First-principles data

With r²SCAN, we obtain for one hydrogen atom introduced into the amorphous Ta₄N₅ structure (in one cell, at the most stable site, with nearby atoms N 1.03, N 1.99, Ta 2.63 Å away, without zero-point energy) (remark: not checked against measurements; a learned potential made the glass) a ΔE_sol per atom from H₂(g) at the lowest-energy site of -0.32 eV.